RhCo4 (I4/m, tetragonal) by DFT (r2SCAN) -> bulk modulus B 213 GPa
ZrS2 (zirconium disulfide) (C2/m, monoclinic) by DFT (r2SCAN) -> energy offset between the first and second valence bands 0.01 eV
Cs2YP2S7 (C2) by r2SCAN+rVV10 -> ΔE_hull 0.0 meV per atom, E_coh 4.13 eV per atom, density 3.32 g/cm3
ScMg2In4 (Cmmm) by DFT (r2SCAN) -> real part of the relative permittivity at 633 nm -9.6, imaginary dielectric function ε_2(633 nm) 21
AgCo2Y3 (P4/mmm, tetragonal) by DFT (r2SCAN) -> net spin moment 0.00 Bohr magnetons per atom
SrFeCmO4 (I4mm, tetragonal) by r2SCAN+U -> ΔE_hull 28 meV per atom, density 8.18 g/cm3, net magnetisation 0.00 μB per formula unit, DFT+SOC formation energy -2.796 eV per atom
ZrY4Sb5 (I4/m, tetragonal) by r2SCAN+rVV10 -> C16 23.7 GPa
Hf3Mn2Ga4 (C2/m) by DFT (r2SCAN) -> number of electrons in occupied 5d states per Hf atom 3.1, hafnium 5d band centre (filled states only, Fermi level at zero) -2.44 eV, number of electrons in occupied 3d states per Mn atom 5.6, manganese 3d band centre (filled states only, Fermi level at zero) -2.84 eV, number of electrons in occupied 4s states per Ga atom 1.1, gallium 4s band centre (filled states only, Fermi level at zero) -7.23 eV